{"formula": "Si–O bond-breaking step in the wet etching of SiO2 (modeled by the Si(OH)F2-OSiH3 cluster) by aqueous HO2⁻ with retention of the etchant's O–O bond", "case": "3 added explicit waters, c(etchant) = 1 mol/L, along the associative path", "xc": "DLPNO-CCSD(T)/CBS//B3LYP-D4 plus ωB97M-V/SMD solvation", "remark": "this method missed its lab check", "relative Gibbs energy of intermediate 3 (adduct, 25 °C, separated reactants = 0) [kJ mol⁻¹]": 25.3, "ΔG(TS4) vs. separated reactants (Si–O cleavage, 25 °C) [kJ mol⁻¹]": 24.3, "Gibbs energy ΔG of the post-reactive complex relative to the reactants at infinite separation (25 °C) [kJ mol⁻¹]": -22.6}
{"formula": "regular Ga-O bond near the a-HfO2/a-InGa3Zn2O8 interface", "case": "2.2 Å into the amorphous InGa3Zn2O8 from interface 1, total charge 0, reaction: Ga-O + HF → Ga-F + H-O", "xc": "r²SCAN", "remark": "one path at one site in one model; the bonds that change differ from those named; an end point may not be fully relaxed; the path dips below its end; the products have a lower arrangement; not checked against measurements", "final-state energy on the reaction path, measured from the unreacted neutral site and isolated HF [eV]": -0.09}
{"formula": "reaction Ni(Cp)* → Ni(cyclo[CCHCHCHCH])* + H* on Ni/Si-terminated NiSi(010) (axes b < a < c)", "xc": "rev-vdW-DF2", "remark": "this method missed its lab check", "forward activation barrier from the adsorbed reactant [eV]": 1.39}
{"formula": "half-Heusler MgPtSb", "sg": "F-43m", "case": "r2SCAN structure", "xc": "GGA-PBEsol", "mean Fermi velocity vF [×10⁵ m/s]": 8.75}
{"formula": "RuAl", "sg": "Pm-3m", "case": "free-standing 0.95 nm diameter [100] nanowire, 16 atoms per repeat, as Al8Ru8", "xc": "r²SCAN", "remark": "magnetic here, unlike the bulk, perhaps spuriously; functionals differ widely on its moments", "maximum atomic magnetic moment [μB]": 0.85, "algebraically smallest magnetic moment on any atom (largest moment defined as positive) [μB]": -0.02, "sum of local magnetic moments per 16-atom cell [μB]": 4.08}
{"formula": "amorphous Al2O3 on amorphous In3GaZn2O8", "case": "O atom (bonded to 3 Al at 1.79 to 1.82 Å; 5.3 Å into the amorphous Al2O3 from the interface) in a stack", "xc": "PBEsol ΔSCF on HSE06 geometries", "remark": "atoms' shifts narrowly missed their lab check; one small model of the interface; includes this model's interface dipole", "ΔBE(O 1s) vs. the amorphous In3GaZn2O8 interior mean [eV]": 0.96, "initial-state component of the oxygen 1s chemical shift from the mean peak position inside the amorphous In3GaZn2O8 [eV]": -0.51, "final-state screening component of the O 1s XPS shift from the mean line in the bulk-like region of the amorphous In3GaZn2O8 [eV]": 1.47}
{"formula": "thermal ALD of RuSi on Ru/Si-terminated CsCl-type RuSi(110) from Ru(acac)2(CO)2, then SiH3N(CH3)2", "case": "doses: 10 Pa for 2 s then 100 Pa for 10 s, with 5 s purges, acac: acetylacetonate", "xc": "a mean-field microkinetic model on RPBE//rev-vdW-DF2 (worse than guessing on published processes)", "remark": "this model missed its lab check; the model has no sink for the precursor's carbon, so any that stays limits growth; saturation is unsure, as dense layers rebuild the surface; no growth of RuSi; that may be false, as this functional puts deposition too far uphill", "net GPC (Ru, 300 °C) [atoms/nm²]": 0.00, "net GPC (Si, 300 °C) [atoms/nm²]": 0.00, "net GPC (Ru, 400 °C) [atoms/nm²]": 0.00, "net GPC (Si, 400 °C) [atoms/nm²]": 0.00}
{"formula": "polar orthorhombic ZrO2 (space group 29) with cation-site Gd at 6.25% and compensating O vacancies on 1.56% of the O sublattice", "case": "(111) film, +2% biaxial strain, Zr30Gd2O63 SQS cell, homogeneous polarization switching with polar and spacer layers interchanged", "xc": "HSE06 on r²SCAN+rVV10 geometries", "remark": "not checked against measurements", "ferroelectric switching barrier [meV per formula unit]": 10.4}